Simulation summary

tetragonal Pt4AuZn5 (P4/mmm, no. 123) / r2SCAN / CIELAB lightness 81 / a* value 2 / colour coordinate b* 9 / CIELAB chroma C* 10
orthorhombic Zr3Ir2Cu (Cmmm, no. 65) / r2SCAN / CIELAB lightness 74 / a* value 6 / colour coordinate b* 16 / CIELAB chroma C* 17
Ba2CaLaSe4 (P2/m) / r²SCAN+rVV10 / CIELAB lightness 39 / a* value -1 / colour coordinate b* -13 / CIELAB chroma C* 13
tetragonal LaMg2Ge2 (I4/mmm, no. 139) / r2SCAN / CIELAB lightness 78 / a* value -1 / colour coordinate b* 4 / CIELAB chroma C* 5
Sc6Ge2SbTe3 (C2/m) / r2SCAN / CIELAB lightness 69 / a* value 3 / colour coordinate b* 0.00 / CIELAB chroma C* 3
MgPt5Au2 (I4/mmm) / r2SCAN / CIELAB lightness 85 / a* value 1 / colour coordinate b* 2 / CIELAB chroma C* 3
hexagonal Sc3Zr3NiTe2 (P-62m, no. 189) / r2SCAN / CIELAB lightness 73 / a* value 6 / colour coordinate b* 1 / CIELAB chroma C* 6
CeAg2In Heusler compound / r2SCAN / CIELAB lightness 73 / a* value 6 / colour coordinate b* 5 / CIELAB chroma C* 7